Computed values

- InGaZnO4 (P2/m), Os on Ga's site, Ga and Zn ordered in rows, charge +2, spin 1/2, about Cs symmetry, nucleus: In with 6 O at 2.15 to 2.28 Å, 3.72 Å from the atom with the most spin: PBEsol on HSE06 geometries (remark: the isotropic part lacks core polarization) isotropic hyperfine coupling constant a<sub>iso</sub> for ¹¹⁵In 21.9 MHz, ¹¹⁵In anisotropic HF coupling A<sub>aniso</sub> (A∥ = A<sub>iso</sub> + 2A_aniso) -0.31 MHz
- bixbyite indium sesquioxide, F<sub>i</sub>, charge 0, spin 1/2, about C1 symmetry, nucleus: In with 6 O at 2.10 to 2.23 Å, 2.11 Å from the atom with the most spin: HSE06 (remark: the isotropic part lacks core polarization) isotropic hyperfine coupling constant a<sub>iso</sub> for ¹¹⁵In -117 MHz, ¹¹⁵In anisotropic HF coupling A<sub>aniso</sub> (A∥ = A<sub>iso</sub> + 2A_aniso) -1.18 MHz